Simulation summary

Compound & Space group & Method & Result \\
\hline
AgBr2 & P-1 & HSEsol & calculated band gap 1.7 eV \\
TlNa$_{4}$I$_{5}$ & I4/m & r2SCAN+rVV10 & cell volume per atom 35 Å³ per atom \\